PBEsol on HSE06 geometries gives the point defect N_O in HfZrO4 (HZO) in No. 7 (polar orthorhombic phase, Hf and Zr in alternate (001) planes, charge +2, spin 1/2, on the O site with 2 Hf and 1 Zr at a mean 2.11 Å, about C1 symmetry, nucleus: Zr with 7 O at 2.02 to 2.45 Å, 3.25 Å from the atom with the most spin) an e²qQ/h (⁹¹Zr) of -56.9 MHz and an integrated spin magnetization in the atom's Voronoi volume of 0.011 electrons.

a collision-limit estimate on ωB97M(2)//PBE0-D3(BJ) with Lindemann falloff predicts that the gas-phase reaction SiBr(CH3)3 → Si(CH3)3 + Br (remark: not checked against measurements) has a log10(k_max / s⁻¹) at 300 °C in 100 Pa N2, with k_max an upper bound on the rate constant of -21.8.

r2SCAN+rVV10 gives the reaction [C6H13S]* + HfCl4 → Cl* + [C6H13S]HfCl3 at a full inhibitor layer of hexanethiol (bound by HexSH → C6H13S* + ½ H2; 6.1 per nm²), less one molecule per cell, on clean W(110) surface (supercell area of 1.48 nm²) (remark: not checked against measurements; from a constrained structure, not a true saddle; the reference layer relaxed to a lower form; the top may be a constrained point on the way into the layer) a saddle-point energy relative to the isolated reactants of 1.44 eV.

r2SCAN+rVV10 gives a SrTiO3–SrSnO3 perovskite superlattice with (111) orientation (period of 2 + 2 cation planes, relaxed to zero stress, Pc symmetry) (remark: not checked against measurements) a maximum atomic displacement of O relative to its ideal position of 0.41 Å.

CCSD(T)//ωB97X-D3(BJ) gives gaseous IrMe(CO) (name: carbonyl(methyl)iridium) (remark: not checked against measurements; includes a large, rough spin-orbit shift) an adiabatic electron affinity of 2.17 eV.

DFT-r2SCAN predicts that an O atom (bonded to 3 Ga; 3.90 Å from the defect) at an O vacancy (charge +2; the missing O was bonded to 3 Ga; nearest metals Ga at 2.1 Å, Ga at 2.1 Å, Ga at 2.3 Å, Ga at 2.7 Å and Ga at 3.1 Å) in amorphous form of Ga2O3 (remark: such values missed their lab check; a learned potential made the glass) has a C_Q(¹⁷O) of 5.51 MHz and a quadrupolar asymmetry of 0.30.

LDA on r2SCAN+rVV10 geometries predicts that a free-standing (101) slab of tetragonal (P42/nmc) HfO2 with 6 cation layers (planes indexed in a 3.6 Å × 3.6 Å × 5.2 Å cell, no surface passivation, 2 substitutional La (Hf site, 2nd cation layer) and 1 vacant O site per 45 Å² cell) (remark: not checked against measurements; the doped film is only metastable) has a La dissolution energy from hexagonal-phase La2O3, with monoclinic HfO2 as by-product of -0.455 eV per La and a doping-induced change in the vacuum level difference (dopant-side surface minus opposite surface) of -1.25 eV.

DFT-PBEsol gives Au lattice-matched in-plane to an Ta(100) substrate (remark: the same calculation in r2SCAN+rVV10 missed its lab check on wetting) an energy per atom to add ML 1, referenced to strain-free bulk metal (negative if wetting) of -1.11 eV, a film growth energy per atom for monolayer 2, referenced to the relaxed bulk metal of -0.23 eV, a film growth energy per atom for monolayer 3, referenced to the relaxed bulk metal of 0.08 eV, a difference in surface energy between the 1 ML-covered and clean substrate, film atoms referenced to the bulk metal of -1.65 J/m², a −E_ads per atom for the first monolayer, relative to free atoms (positive = bound) of 4.84 eV and a first-monolayer subsurface energy relative to the surface overlayer, per atom (negative if burial is favoured) of 1.82 eV.

scalar-relativistic ωB97M-V gives an isolated neutral Co–Pd atom pair (ΔE = E_pair − ΣE_atom, lowest electronic state identified) (remark: not checked against measurements) an interaction energy at a separation of 1.3 Å of 29.46 eV, an interaction energy at a separation of 1.4 Å of 18.37 eV, an interaction energy at a separation of 1.5 Å of 11.04 eV, an interaction energy at a separation of 1.6 Å of 6.363 eV, an interaction energy at a separation of 1.8 Å of 1.381 eV and an interaction energy at a separation of 2 Å of -0.623 eV.

r2SCAN+rVV10 gives a neutral Mg atom on Ga's site in H-covered GaN(000-1) (H on three top atoms in four, 1.05 nm² cell) (remark: the polar slab has an unscreened field) an average bond distance ⟨r⟩ to the surrounding host atoms for Mg in the second atomic plane of 2.04 Å, a mean length of the Mg atom's bonds to the host (in the fourth atomic layer) of 2.04 Å and an average Mg–host bond length for Mg in the sixth atomic layer of 2.03 Å.

r2SCAN+rVV10 gives AlCl3/α-quartz SiO2(0001) (bare, Si–O–Si-terminated) (molecular adsorbate, areal density 0.70 nm⁻²) (remark: not checked against measurements; counts from the monomer, though the vapour can be largely dimers) an adsorption energy, defined as E(adsorbate/surface) − E(surface) − E(free adsorbate) of -0.75 eV.

LAK on r2SCAN geometries gives an O atom (bonded to 1 Ga and 3 Zn; 3.84 Å from the defect) at an O vacancy holding one H (charge +1; as H on metal; the missing O was bonded to 1 In, 1 Ga and 1 Zn; nearest metals Ga at 2.0 Å, Zn at 2.3 Å, In at 2.7 Å, Zn at 3.3 Å and Zn at 3.5 Å) in amorphous indium gallium zinc oxide with an atomic ratio of In:Ga:Zn = 1:3:6 (remark: such values missed their lab check; a learned potential made the glass; includes a lasting rearrangement of the glass) a C_Q(¹⁷O) of -1.28 MHz.

B2GP-PLYP-D3(BJ)//ωB97X-D3(BJ) predicts that the loss of NCO from SnCl3(NCO) to give SnCl3 in the gas phase (remark: not checked against measurements) has a bond dissociation energy at 0 K of 3.59 eV.

RPBE//rev-vdW-DF2 gives dissociation of adsorbed SiBr2Cl into SiBr2* and Cl* on Si-terminated C54 TiSi2(111) an activation energy from the adsorbed reactant of 0.14 eV.

PBE0-D3(BJ)//ωB97X-D3(BJ) gives the gas-phase dissociative electron attachment e⁻ + B(SH) → B + SH⁻ (remark: not checked against measurements) a thermochemical threshold at 0 K of 1.92 eV.

RPBE gives Cu (copper) in No. 225 (uniaxial deformation normal to the (110) planes, Poisson effect suppressed) (remark: past the first instability in r2SCAN) a true axial stress σ_t under 45% tensile strain of 17.1 GPa, a true axial stress σ_t under 48% tensile strain of 17.1 GPa, a true axial stress σ_t under 51% tensile strain of 17.0 GPa, a true axial stress σ_t under 54% tensile strain of 16.9 GPa and a true axial stress σ_t under 57% tensile strain of 16.8 GPa.

DFT-r2SCAN predicts that V_O plus 2 N replacing 2 neighboring O, near the a-Al2O3/a-InGa3Zn2O8 heterointerface (at a depth of 0.7 Å in amorphous Al2O3 from interface 1) (remark: one site in one model; a lower structure may be missing; not checked against measurements) has a passivation energy E_pass with N2 and O2 molecules as atom reservoirs, negative for exothermic, at mid-gap E_F of amorphous InGa3Zn2O8 of 9.18 eV.

RPBE//r2SCAN+rVV10 predicts that the reaction Cl* + H* → HCl(g) (recombinative desorption) at neighbouring atoms of two dimers in one row (Si-Cl and Si-H) on otherwise clean Si(001)-2×1 with one Ge atom in the nearest like top site not bonded to the site (surface supercell of 2.36 nm²) (remark: not checked against measurements) has a reaction energy with products at infinite separation of 1.85 eV.

DFT-PBEsol predicts that monoclinic (P21/c) ZrO2 with Sr on 3.12% of the cation sites and compensating vacancies on 1.56% of the O sites (stress-free, one quasi-random Zr31SrO63 cell) (remark: not checked against measurements) has an average high-frequency dielectric constant ε_∞ of 5.23.

r2SCAN+rVV10 gives the reaction SiH4 → SiH3* + H* on a-Al2O3 (7.2 OH/nm²) (supercell area of 1.11 nm²) (remark: one patch of a glass that a learned potential made; the slab has a lower form) a Bader net atomic charge of the reacting O at the saddle point of -1.60 e, a Bader net atomic charge of the reacting Al at the saddle point of 2.57 e, a Bader net atomic charge of the reacting Si at the saddle point of 2.89 e and a Bader net atomic charge of the reacting H at the saddle point of -0.76 e.

r2SCAN with HSE06 band edges predicts that the point defect Ru_Ta in LiNbO3-type lithium tantalate (dopant-favourable growth limit, (Δμ_Ru, Δμ_Ta) = (-1.39, -8.51) eV with respect to the elements) (remark: not checked against measurements) has a formation energy in the -3 charge state with the Fermi level at the valence band maximum of 11.54 eV and an energy of defect formation with the Fermi level at the gap centre of 0.59 eV.

B2GP-PLYP-D3(BJ)//ωB97X-D3(BJ) gives the gas-phase dissociative ionization e⁻ + Ni(CO)2(thf) → Ni(CO)2 + THF⁺ + 2 e⁻ (thf: tetrahydrofuran) (remark: not checked against measurements) a thermochemical threshold at 0 K of 10.45 eV.

DFT (LDA) gives (Al, Ta) co-doped monoclinic ZrO2 (P21/c) with 3.12% Al and 3.12% Ta on the cation sites (σ = 0, single SQS configuration, Zr30AlTaO64) (remark: not checked against measurements) an average high-frequency dielectric constant ε_∞ of 5.28.

r2SCAN on r2SCAN+rVV10 geometries predicts that the reaction Hf-N + NH3 → Hf-NH2 + H-N of one molecule with one Hf-N bond in amorphous Hf2Si2O5N2 (at one 2.06 Å bond picked for a low transition state, with the attacked Hf bonded to 3 O and 2 N, and the leaving N to 4 Hf at angles of 94°, 103° and 136° to the bond) (remark: barely checked against measurements; a learned potential made the glass; other bonds change too; probably about 0.2 eV too low, to judge by coupled cluster on molecules; the search is unsure in glasses with a metal; the attacked bond doesn't fully break) has a TS energy (relative to the isolated molecule and bare glass) of 0.33 eV and an E_act with respect to the molecule's most favorable state next to the bond of 1.47 eV.